Calculated properties

formula  system  method  shortest Ag–Al interatomic distance involving the solute [Å]  shortest Ag–Rh interatomic distance involving the solute [Å]  Voronoi cell volume of the Ag solute [Å^3]
RhAl (CsCl prototype), Σ5 (310)[001] symmetric tilt GB, Ag on Rh site  most stable site, solute coverage of 1 atom per 0.84 nm²  r²SCAN  2.59  2.59  15.5